Computed values

r2SCAN predicts that a Zn atom (bonded to 4 O; 3.92 Å from the defect) at an O vacancy (charge 0; the missing O was bonded to 1 In, 1 Ga and 2 Zn; nearest metals Ga at 1.7 Å, Zn at 1.7 Å, In at 2.6 Å, Zn at 2.8 Å and Ga at 3.7 Å) in amorphous phase of InGaZnO4 (3 K/ps quench) (remark: not checked against measurements; a learned potential made the glass; with the core hole its sign may differ) has an initial-state Zn 1s core-level shift (CLS) from the mean Zn binding energy in the defect-free film of 0.18 eV and an initial-state contribution to the Zn 1s binding energy shift, referenced to the same atom with no defect present of 0.04 eV. LDA predicts that Mg and Hf co-doped wurtzite AlN (16.7% and 16.7% of cation sites, respectively) (single-domain (0001) epitaxial film, +1% biaxial strain, alloy modeled by one Al32Mg8Hf8N48 SQS) (remark: the same calculation in r2SCAN+rVV10 missed its lab check) has a piezoelectric charge constant d33,f of a clamped film, perpendicular to the film plane of 15.88 pm/V. r2SCAN+rVV10 predicts that polar orthorhombic (Pca21) HfO2 with La on 6.25% of the cation sites and compensating vacancies on 1.56% of the O sites (stress-free, one quasi-random Hf30La2O63 cell, single domain, axis 1 the long one and 3 along the polarization as counted from fluorite) (remark: not checked against measurements) has a 33 component of the piezoelectric strain tensor d of -2.3 pm/V, a 31 component of the piezoelectric strain tensor d of -2.8 pm/V, a 32 component of the piezoelectric strain tensor d of -2.2 pm/V, a 15 component of the piezoelectric strain tensor d of -3.5 pm/V, a 24 component of the piezoelectric strain tensor d of 6.3 pm/V and an effective piezoelectric coefficient d33,f of a clamped film along c of -3.93 pm/V. PBEsol on HSE06+D3(BJ) geometries predicts that the model's 16 O atoms bonded to four Al in the amorphous Al2O3 in a stack of amorphous Al2O3/monolayer WSe2 stack (remark: atoms' shifts narrowly missed their lab check; one small model of the interface) has an average initial-state O 1s core-level shift relative to the mean binding energy inside the amorphous Al2O3 of 0.20 eV, a minimum initial-state O 1s core-level shift relative to the mean line inside the amorphous Al2O3 of -0.43 eV and a highest O 1s core-level BE shift excluding final-state effects, referenced to the mean line inside the amorphous Al2O3 of 0.84 eV. LC-ωPBE-D3(BJ)/SMD//B3LYP-D4 predicts that the aqueous cleavage of the Si-N bond of Si(OSiH3)3-NHSiH3 (a cluster model of silicon oxynitride) by water (helped by H3PO4) (3 further explicit waters, etchant at 1 mol/L, associative path) (remark: this method missed its lab check; the change with temperature is unreliable; ωB97M-V's Si-N barriers are far below those from measured etch rates) has a log10 of the reaction rate per bond in 1/s from the Eyring equation at 80 °C with 1 M etchant of 2.4 and a log10 of the reaction rate per bond in 1/s from the Eyring equation at 160 °C with 1 M etchant of 2.4. PBE0-D3(BJ) on r2SCAN+rVV10 geometries predicts that the reaction Si-C + HF → Si-F + H-C of one molecule with one Si-C bond in SiBCN (amorphous, 8 at% H, model formula Si28B24N54C8H10) (single typical site: bond length 1.9 Å, Si under attack with 3 N and 1 C neighbors, departing C with 2 B and 2 Si neighbors and angles to the bond of 99°, 107° and 119°) (remark: the same calculation in r2SCAN+rVV10 missed its lab check on reaction energies; the glass is a bond-switching model; other bonds change too; this glass's gap and easiest reactions may be those of defects; the molecule splits at another bond first) has a reaction energy ΔE referenced to the isolated molecule and the bare glass, negative if favorable of -0.07 eV. optB88-vdW//rev-vdW-DF2 gives dissociation of adsorbed SiF3N(CH3)2 into SiF2N(CH3)2* and F* on Si-terminated NbSi2(10-12) (remark: the same calculation in rev-vdW-DF2 missed its lab check; the saddle has no imaginary mode on a rigid slab; the surface itself rearranges; DFT didn't follow the whole path) an energy barrier for the surface reaction from the adsorbed initial state of 0.53 eV and an apparent activation energy relative to the gas-phase reactant of -0.12 eV. transition-state theory on rev-vdW-DF2//r2SCAN+rVV10 gives trichloro(cyclopentadienyl)hafnium adsorbed on a full inhibitor layer of acetylacetone (enol) (bound by Hacac → C5H7O2* + ½ H2; 2.7 per nm²), less one molecule per cell, on Cu (111), bare (1.48 nm² slab cell, gas phase at 10 Pa) (remark: not checked against measurements; the inhibitors move aside, over an unknown barrier; with estimated vibrations) a log10(equilibrium coverage) of the molecularly adsorbed species at 250 °C, as a fraction of sites and with reactions neglected of -8.2.